DFT results

Al₃Nb in I4/mmm, off-center H on the Al site, Al site, Wyckoff position 4d, Al3Ti-type (D0_22) by LAK + defect scattering theory (remark: not checked against measurements; only the initial slope, as a whole at.% may add far less; may not be converged with the cell's size) => average residual resistivity per at.% over crystal directions, dilute limit 104 μΩ cm per at.%
C in Fd3̄m, Cu interstitial by r2SCAN => copper Bader net charge at a total defect charge of +1 0.83 e, copper Bader net charge at a total defect charge of 0 0.79 e, copper Bader net charge at a total defect charge of -2 0.64 e
gaseous AlCpH2⁺, doublet, cation of: (cyclopentadienyl)dihydridoaluminium by ωB97X-D3(BJ) => charge on the Al atom from Hirshfeld population analysis (HPA) 0.54 e, net Hirshfeld charge on the C₅H₅ ligand 0.63 e, Hirshfeld charge of each terminal hydrogen attached directly to the central aluminum -0.09 e, Hirshfeld spin density on Al 0.05, Hirshfeld spin population ρs(Cp) 0.77, unpaired spin population on each terminal H of the central Al from Hirshfeld analysis 0.09
Pca2_1 HfO₂ (110) slab in vacuum (8 cation layers), top and bottom surfaces each losing 2 O per 36 Å² cell and gaining 2 F per O lost, polar direction c by one-shot HSE06 on r2SCAN+rVV10 orbitals and geometries (remark: not checked against measurements; the k-mesh can miss a band edge) => E_vac − E_CBM(bulk) averaged over both faces 4.21 eV
bare (111) face of copper, reaction PhSH → SH* + C6H5* (PhSH = benzenethiol), slab cell with a surface area of 0.88 nm² by RPBE//r2SCAN+rVV10 (remark: not checked against measurements) => reaction energy before product desorption, relative to the separated reactants 0.64 eV
one F atom replacing one O atom in a-InGaZnO₄, O position with an original first shell of Ga at 1.82 Å, Zn at 2.01 Å and In at 2.11 Å, EC − EF = 0, w.r.t. ½F₂ and ½O₂ by DD-PBE0 (remark: a learned potential made the glass; not checked against measurements; one site in one model; the ion has left its site, so it's more like an interstitial near a neutral vacancy) => E_form, charge state -1 -0.31 eV
Al-doped rutile TiO₂ with 2 Al replacing Ti and 1 O vacancy per 12 formula units, disorder modeled by one unstressed quasirandom cell, P1 space group, ideal rutile frame with b ≥ a by r2SCAN+rVV10 (remark: not checked against measurements; the cell is polar, so this may be a frozen ferroelectric's response; undoped rutile TiO2 comes out much too soft; includes local shifts around the defects) => ionic polarization calculated from formal charges 3.6 μC/cm2
exchange reaction TaF₅(g) + AlH₃(g) → TaHF₄(g) + AlH₂F(g) by PBE0-D3(BJ)//ωB97X-D3(BJ) (remark: not checked against measurements) => H(products) − H(reactants) at 298 K -14.9 kJ mol⁻¹